First-principles data

GGA-PBEsol gives L12 Ni3Ge [Pm-3m] a formation energy per atom of -0.34 eV per atom. In experiments on it, the formation enthalpy is -117 kJ/mol. GGA-PBEsol predicts that CuPtCo$_{2}$O$_{4}$ [#13] (2/2 superlattice) has a formation energy per atom of -0.92 eV per atom. r²SCAN gives TaRh$_{2}$Ni [#38] a formation energy per atom of -0.52 eV per atom. r²SCAN predicts that Fe$_{2}$CuCo$_{2}$NiCd$_{2}$ [#115] (remark: doubtful: it includes the strain energy of another functional's geometry) has a formation energy per atom of 0.21 eV per atom.